r²SCAN+rVV10 gives CsSnS₃ (space group P-1) (remark: without LO-TO splitting) a highest Γ-point phonon frequency of 470 cm⁻¹.
r²SCAN gives rhabdophane-type samarium(III) phosphate (space group P6₄22) (remark: without LO-TO splitting) a highest Γ-point phonon frequency of 1115 cm⁻¹.